formula & symmetry & system & theory & remark & result \\
\hline
WMoO6 & P4cc & Ta substituting for W, 1 in 4 & LAK & doubtful: the moment doesn't fit the electron count, so bands are partly filled on this k-mesh & net spin magnetisation per cell 0.550 Bohr magnetons; largest on-site spin moment 0.072 Bohr magnetons \\
HgY & Pm-3m, cubic & neutral Hg interstitial (Hg$_{\mathrm{i}}$), 32-atom simulation cell, Y-rich chemical potentials & PET-MAD-S 1.6 (machine-learned potential) & - & E$_{form}$ 3.40 eV \\
NiAg3 & Pm-3m & - & GGA-PBEsol & - & polarization-averaged intraband plasma energy 5.723 eV; product of resistivity and electron mean free path, averaged over directions 9.360 10⁻¹⁶ Ω m²; ΔE$_{mix}$ vs. Fm-3m Ni and Fm-3m Ag 181.5 meV atom⁻¹ \\
(100) RuPbO$_4$ surface & P-42$_1$m, tetragonal & 9.5 Å thin film & GGA-PBEsol & - & calculated band gap 0.00 eV \\